Simulation summary

r2SCAN+rVV10 predicts that the reaction As-Se + HCl → As-Cl + H-Se of one molecule with one As-Se bond in As2Se3 in the amorphous state (one typical site, d(As–Se) = 2.41 Å, ∠As–Se–As = 93°, attacked As coordination 3 Se, leaving Se coordination 2 As, molecule not yet present) (remark: a learned potential made the glass) has an atoms-in-molecules (AIM) charge on the As undergoing attack of 0.48 e and a net atomic charge of the leaving Se from Bader analysis of -0.32 e.